Simulation summary

## intermetallic Y3RuCu2 (space group P4/mmm)
r²SCAN results
ΔEf: -0.29 eV per atom

## Ag16Cu8PtO4(PO4)7 (space group P1), (10-1) surface
r²SCAN results
remark: may be polar
γ_surf: 0.45 J m⁻²

## yttrium indium nitride Y3InN (space group Pm-3m), (210) facet
r2SCAN+rVV10 results
workfunction: 3.32 eV

## tantalum molybdenum oxide TaMo2O6 (space group P4_2nm), (110) facet
r2SCAN+U+rVV10 results
IP: 5.63 eV

## zavaritskite (bismuth oxyfluoride)
r²SCAN results
elongation of the equilibrium crystal habit: 1
flatness of the Wulff polyhedron: 2.46
proportion of the equilibrium particle surface occupied by the dominant facet type: 54 %
average surface energy of the equilibrium crystal shape: 0.39 J m⁻²
E_form (5 nm NP): -1.891 eV per atom
particle sphericity from the Wulff construction: 0.80

## calcium indium nitride Ca4In2N (space group I4_1/amd), (105) facet
r²SCAN results
γ_surf: 0.91 J m⁻²

## intermetallic Ca5Pt2 (100) surface (space group C2/c)
RPBE results
hydrogen adsorption energy calculated with the RPBE functional: -0.46 eV
CH3 adsorption energy (RPBE): 0.34 eV
DFT-RPBE adsorption energy of atomic hydrogen minus that of CH3: -0.80 eV

## K1 Na1 O7 Se2 (space group P-1)
r²SCAN results
self-trapped hole (STH) level above Ev: 2.46 eV
hole self-trapping energy: 1.001 eV

## NaCa3VN4 (space group P-1)
r²SCAN results
ΔEf: -1.15 eV per atom

## Hg2Cd2ZnTe5 (space group I-4m2)
r²SCAN results
magnetic moment: 0.00 μB/atom

## potassium vanadium oxide K3V3O8 (space group P-3m1)
r2SCAN+U+rVV10 results
magnetic moment: 0.00 μB/atom

## GeS2 (germanium disulfide) (space group I-42d), (101) facet
r²SCAN results
γ_surf: 0.55 J m⁻²

## titanium niobium boride Ti3Nb2B6 (space group Cmmm)
r²SCAN results
bulk elastic modulus: 248 GPa

## dysprosium selenide Dy4Se3 (space group R-3m), (01-18) facet
r²SCAN results
remark: on (01−18), with the saddle 0.13 eV below the gas
H2 dissociation barrier starting from the gas-phase molecule at the r2SCAN level: 0 eV

## dysprosium nickel phosphide DyNi5P2 (space group Immm)
r²SCAN results
remark: 4f moments left out; the magnetic order is undecided
magnetic moment: 0.10 μB/atom

## intermetallic Ta6NbW3 (001) surface (space group P4/mmm)
r²SCAN results
γ_surf: 2.72 J m⁻²